Calculated properties

[DD-RSH-CAM] alpha-BeI2 (Ibam), interstitial Cu: transition level above valence band (+1/-1) = 3.99 eV, transition level below conduction band (+1/-1) = 1.89 eV